Calculated properties

Hf3Sb (space group I-4); r²SCAN; atomic volume: 22.2 A^3/atom
ScAl2CON (space group P63mc), (10-10) surface; r²SCAN; ionisation energy: 4.57 eV
Y2Co3Ga9 (space group Cmcm); r²SCAN; formation energy per atom: -0.46 eV/atom
Gd5Bi3 (space group P63/mcm); r2SCAN+rVV10; compression modulus: 60 GPa
AgAsSe2 (space group R-3m); HSE06 with spin-orbit coupling; E_g,dir − E_g (HSE06+SOC): 0.85 eV; HSE06 band gap reduction due to spin-orbit coupling: 0.01 eV
Hf2Cr2C3 (space group C2/m), (31-1) surface; the study of adsorption in HSE06 (starting from r2SCAN's structures); hybrid-DFT (HSE06) adsorption energy for *O: -2.364 eV
monoclinic Y2O3 (space group C2/m); the study of doping limits (r2SCAN, against HSE06's band edges); VBM-referenced Fermi energy at the hole-doping limit: 0.99 eV
KCu4Se2 (space group R-3m); r²SCAN; mass density: 5.82 g cm⁻³; decomposition energy ΔE_d (compound minus competing phases): 137 meV per atom; cohesive energy: 3.40 eV/atom; electronic DOS g(E_F): 0.20 per eV per atom
defect chalcopyrite HgGa2Te4; r2SCAN+rVV10; mass density: 6.34 g cm⁻³; decomposition energy ΔE_d (compound minus competing phases): -20 meV per atom; cohesive energy: 2.75 eV/atom [measured: density 6.42 g/cm³ (tetragonal defect chalcopyrite type, directly measured density)]
HgCd2Se3 (space group Cc), Au replacing Hg; r2SCAN+rVV10, against HSE06's band edges; acceptor ionization energy: 0.64 eV; trap depth of the deepest defect level, relative to the nearest band edge: 0.30 eV; peak emission energy E_em of the defect: 0.10 eV; classical capture barrier height in the configuration coordinate diagram: 0.01 eV
trigonal YOF; DD-RSH-CAM with spin-orbit coupling; calculated minimum direct energy gap less the fundamental gap with the dielectric-dependent range-separated hybrid DD-RSH-CAM: 0.00 eV
Ca2RuZn3 (space group R-3m); r²SCAN; compression modulus: 77 GPa